Calculated properties

Cu on Zr's site in monoclinic ZrO2 [P21/c] (charge 0, spin 1/2, about C1 symmetry, nucleus: Zr with 7 O at 2.04 to 2.27 Å, 4.74 Å from the atom with the most spin) was studied in r2SCAN on HSE06 geometries (remark: hardly checked against measurements for such a metal; the isotropic part is numerically unsure by about 3 MHz; the isotropic part lacks core polarization; in a test radical the isotropic part was over 25% off the all-electron value), where its a_iso(⁹¹Zr) equals -3.24 MHz. Within r2SCAN+rVV10//rev-vdW-DF2, the reaction Ni(CH3N(CH3)CHCH(CH3)O)(dmap)* → Ni(dmap)* + CH3N(CH3)CHCH(CH3)O* on Si-terminated NiSi2(111) (dmap: 1-dimethylamino-2-propoxide) (remark: the same calculation in rev-vdW-DF2 missed its lab check; an earlier saddle may be higher) is found to have an activation barrier relative to the adsorbed reactant of 0.31 eV. gaseous SnCl2(NH2)2⁺ (doublet, cation of: diamidodichlorotin) was studied in ωB97X-D3(BJ), where its lowest Hirshfeld spin population of any NH2 ligand equals 0.00 and its maximum Hirshfeld spin population (α − β) of one NH₂ fragment equals 0.95. Within r2SCAN+rVV10, the reaction hexyne → C6H10(CH3)* (in which the surface's Si-C bond parts, with what it took from the surface in brackets; hexyne = 3-hexyne) on methylated a-SiO2 (SiOCH model) with 2.8 Si-CH3 and 1.4 OH per nm² (supercell area of 1.45 nm²) (remark: not checked against measurements; one patch of a glass that a learned potential made; the slab may have a lower form) is found to have a reaction energy before product desorption, relative to the separated reactants of -0.53 eV. ZnO (wurtzite), Mg content 50% of cation sites ((0001)-oriented film at +3% biaxial strain, single Zn24Mg24O48 special quasirandom structure, lowest unconstrained polarization-switching path found for 48 formula units) was studied in HSE06 on r2SCAN+rVV10 geometries, where its calculated VBM–CBM gap (at the transition state) equals 3.8 eV. A surface O atom (bonded to H and 2 Zn; accepting an H bond from O; 1.8 Å below the surface's top heavy atom; one of 2 alike) of amorphous InGaZnO4 with 6.9 OH per nm² was studied in r2SCAN on r2SCAN+rVV10 geometries (remark: one small patch, and a learned potential made the glass; the surface is metastable, as it has a lower form), where its ground-state Bader charge of O equals -1.29 e and its Bader charge on O in the core-hole state, including the charge of the hole equals -0.81 e. Within HSE06-D3(BJ)//r2SCAN+rVV10 with a CCSD(T) cluster correction, the reaction SnH4(g) → SnH3* + H* (dissociative adsorption) at two bonded surface atoms (bare Ge and bare Ge) on Ge(110) surface with all other surface sites capped by H (surface supercell of 1.36 nm²) (remark: r2SCAN+rVV10 missed its lab check on barriers) is found to have a surface reaction barrier from the adsorbed reactant, E_act of 0.40 eV, a ΔE‡ measured from the infinitely separated reactants of -0.12 eV, a reverse barrier height Eb,rev of 2.04 eV and an energetic span of the reaction path (largest rise from any state to a later one) of 0.40 eV. A free-standing 0.56 nm diameter [100] nanowire of NiAl [Pm-3m] (6 atoms per repeat, as Al3Ni3, 300 K, current along the wire) was studied in RPBE on rescaled r2SCAN geometries (remark: not checked against measurements; functionals differ widely on its moments; its moments gain little, and may vanish with more k-points), where its ballistic conductance equals 4.93 G₀, its Sharvin conductance per unit area equals 1.50 ×10¹⁵ S/m², its (G_bal/A)/(G_bal/A)_bulk equals 1.55 and its electrical conductivity normalized to the bulk value for the same constant relaxation time equals 0.919. Within ωB97X-D3(BJ), gaseous AsOI2⁺ (singlet, rearranged, cation of: diiodooxoarsenic) is found to have a harmonic vibrational frequency of mode 1 of 6 (ascending order) of 64 cm⁻¹, a harmonic vibrational frequency of mode 2 of 6 (ascending order) of 122 cm⁻¹, a harmonic vibrational frequency of mode 3 of 6 (ascending order) of 126 cm⁻¹, a harmonic vibrational frequency of mode 4 of 6 (ascending order) of 186 cm⁻¹, a harmonic vibrational frequency of mode 5 of 6 (ascending order) of 248 cm⁻¹ and a harmonic vibrational frequency of mode 6 of 6 (ascending order) of 1148 cm⁻¹. Within GGA-PBEsol, the Ti adatom on Ti5Si3(0001) (Mn5Si3-type, Si/Ti-terminated) (unreconstructed, termination with the lowest surface energy) (remark: not checked against measurements; uses lower magnetic states in which it wasn't relaxed) is found to have an effective formation energy at 300 °C relative to the stoichiometric bulk crystal of 0.16 eV. Within r²SCAN, a-In-Ga-O (In:Ga = 1:1) containing an H_i defect (Δμ = 0 relative to ½H2, EF = CBM, sample 7 with 180 atoms) (remark: a learned potential made the glass; not checked against measurements; includes a lasting rearrangement of the glass) is found to have a minimum formation energy across sites in the -1 charge state (O–H configuration with two electrons trapped nearby) of 0.10 eV. dissociative ionization of gaseous RuCl3(NH2) by electron impact to give RuCl3 + NH2⁺ + 2 e⁻ was studied in CCSD(T)//ωB97X-D3(BJ) (remark: not checked against measurements; some of this molecule's thresholds have a large triples correction), where its thermochemical threshold at 0 K equals 13.67 eV. One CH4 molecule in low-k organosilicate glass (SiCOH) with a 2:3 CH3:Si ratio (Si27C18O45H54 supercell) was studied in transition-state theory on r2SCAN on r2SCAN+rVV10 geometries (remark: not checked against measurements; the glass is a bond-switching model; uncertain by an order of magnitude or more; a real film may be far more permeable; in some cells the gas only turns or shifts at the saddle, or one of the path's saddles is unconfirmed, so the barrier may be too low, or a lower path may be missing, or the top is approximate, as no saddle converged, or what the saddle joins is unconfirmed, or the barrier is only a lower bound for its path), where its lg P at 25 °C (permeability P in mol/(m·s·Pa), dilute permeant, median over 5 cells) equals -21.5, its lg P at 200 °C (permeability P in mol/(m·s·Pa), dilute permeant, median over 5 cells) equals -18.7 and its lg P at 400 °C (permeability P in mol/(m·s·Pa), dilute permeant, median over 5 cells) equals -17.3. Within r2SCAN on r2SCAN+rVV10 geometries, a C atom (bonded to 3 H and Al; one of 2 alike) of intact adsorbed AlMe2Cl on a-Al2O3 with F coverage of 7.2 nm⁻² (surface coverage 0.90 nm⁻²) (remark: one small patch, and a learned potential made the glass; the surface is metastable, as it has a lower form; a bond of the surface opens) is found to have a ground-state Bader charge of C of -0.70 e, a Bader charge on C in the core-hole state, including the charge of the hole of -1.38 e and an adsorbate's uptake of Bader electrons in response to core ionisation (overstates the charge transfer) of 0.07. Within B3LYP-D4/C-PCM, the fourth transition state in the aqueous cleavage of the Si-Ge bond of SiH(GeH3)F-GeH3 (a cluster model of SiGe) by HF2⁻ (3 further explicit waters, etchant at 1 mol/L, associative path; at this point: 2 H transfers) is found to have a Si–Ge distance to the leaving group of 5.888 Å and an imaginary-mode frequency νi (magnitude) of 219 cm⁻¹. Within PBEsol on HSE06 geometries, a pair made of a boron atom occupying a silicon lattice site and a hydrogen interstitial defect in orthorhombic Si2N2O (disilicon dinitride oxide) [Cmc21] (charge -1, spin 1/2, about C1 symmetry, nucleus: H with 2 O at 2.29 to 2.49 Å and 2 N at 2.59 to 2.63 Å, part of the defect and with the most spin) (remark: this charge is never the stable one) is found to have a ¹H isotropic hyperfine coupling constant of 1310 MHz, a ¹H dipolar hyperfine coupling T (A∥ = a_iso + 2T) of -1.54 MHz and a Voronoi spin population of the atom of 0.819 electrons.